Calculated properties

- InZr2SiN5 [C2/c]: DFT-r2SCAN mean atomic volume 12.4 Å³ per atom
- MgGeO3 [R-3c]: DFT-r2SCAN shear modulus G 60 GPa, E 152 GPa